DFT results

HSE06 (partly with r2SCAN force constants) + T-matrix and Boltzmann transport gives interstitial O in 4H-SiC (space group P63mc) (4H polytype, charge -2, no free-carrier scattering, 1e20 defects/cm³) (remark: the same calculation in r2SCAN missed its lab check on dopants that give free carriers; the defect's scattering is probably a little low) a lattice thermal conductivity perpendicular to the c axis at 300 K of 300 W/m·K and a κph(300 K) along c of 260 W/m·K.